First-principles data

Formula & Symmetry & System & Theory & Remark & ΔEc relative to GaAs (HSE06, most stable surface) [eV] \\
\hline
CaLaMgTaO6 & P21 & (001) surface, against: GaAs & band alignment (HSE06, as a correction to r²SCAN+rVV10) & from the mean of two faces 0.7 eV apart; about 1.1 eV less on a face of like energy & 3.35 \\